Crystal; Method; Remark; Distance to the nearest Cu atom (at the easiest hop's saddle) [Å]; Height above the clean surface's outermost atom (at the easiest hop's saddle) [Å]; Bader charge (at the easiest hop's saddle) [e]; Magnitude of its Hirshfeld spin moment (at the easiest hop's saddle) [μB]
single ruthenium adatom on Cu(111) whose surface layer is a quarter Ge; r2SCAN+rVV10; "functionals disagree on its spin; the added element's arrangement is assumed"; 2.38; 1.68; 0.13; 2.51